When a P_N center in boron nitride (space group F-43m, no. 216) (in the growth that favours it most) is calculated with r²SCAN with HSE06 band edges, the formation energy with Fermi level in mid gap is 5.50 eV.

We ran r²SCAN on NaOsO4 (space group I41/a, no. 88) and found that its quadrupole coupling size (Os) is 201 MHz and its highest NQR line (Os) is 101 MHz.

We ran r²SCAN0 on Er2CdS4 (space group Fd-3m) and found that its energy of formation is -2.06 eV/atom.

We ran r²SCAN + spin-orbit coupling on Ba3Cd2Sb4 (space group C2/m) (remark: The undoped crystal's own electrons and holes change the coefficient by 10 μV/K or more up to 10²⁰ per cm³ at 300 K, up to 10²⁰ at 600 K and up to 10²¹ at 900 K, and the second set's often at heavier doping and lower temperature too. Those values, of which some even have their sign reversed, hang on the overlap, and on giving electrons and holes the same relaxation time. r2SCAN can close a real gap. HSE06 gives these bands no gap) and found that its undoped Seebeck coefficient (300 K) is -7 μV/K and its undoped Seebeck coefficient (600 K) is -8 μV/K.

When Re on Zr's site in ZrO2 (space group P42/nmc) is calculated with r²SCAN with HSE06 band edges, the transition level above valence band (0/-1) is 4.54 eV and the transition level below conduction band (0/-1) is 1.17 eV.

When ErSi in contact with GaN(000-1) is calculated with r²SCAN, the interface energy is 0.53 J/m².

When an Al_Zn center in ordered Mg0.25Cd0.5Zn0.25O (space group Imma, no. 74) (in the growth that favours it most) is calculated with r²SCAN with HSE06 band edges (remark: further charges may be stable), the formation energy with Fermi level in mid gap is -0.62 eV.

When K3Ag2CrF9 (space group P-3m1, no. 164) is calculated with HSE06, the sizes of the largest moments within atomic spheres (Cr) is 2.59 μB, the sizes of the largest moments within atomic spheres (Ag) is 0.33 μB and the sizes of the largest moments within atomic spheres (F) is 0.19 μB.

We ran r²SCAN on BaSrCa2Pd (space group P4/mmm, no. 123) and found that its field gradient Vzz (Pd) is 1.56 ×10²¹ V/m², its quadrupole coupling size (Pd) is 25.0 MHz and its highest NQR line (Pd) is 7.49 MHz.

When Pd6Ag2Au (space group Fmmm, no. 69) is calculated with r²SCAN, the field gradient Vzz (Au) is -2.94 ×10²¹ V/m², the field gradient's asymmetry (Au) is 0.41, the quadrupole coupling size (Au) is 38.9 MHz and the highest NQR line (Au) is 20.0 MHz.

We ran r²SCAN with HSE06 band edges on Cl on O's site in monoclinic AlNbO4 (space group C2/m) (site 4i at 0.37 0 0.81, in the growth that favours it most) (remark: further charges may be stable) and found that its formation energy with Fermi level in mid gap is 0.21 eV.

When the 197Au Mössbauer spectrum of L10 PdAu (space group P4/mmm) is calculated with r²SCAN, the quadrupole splitting (Au) is -0.10 mm/s, the field gradient Vzz (Au) is -0.92 ×10²¹ V/m² and the field gradient's asymmetry (Au) is 0.00.